DFT results

Zn₂Li₂S₃ in R3̄m, #166 was studied in HSE06+D3, where its magnetic moment equals 0.00 μB per atom.